Computed values

[PET-MAD-S 1.6 (machine-learned potential)] ZrPdF6 in R-3: volume = 14.8 Å^3/atom
[r²SCAN] Al4In2P5Sb in P3m1, ε_biax = +1.5% in the (10-10) plane: volume = 24.0 Å^3/atom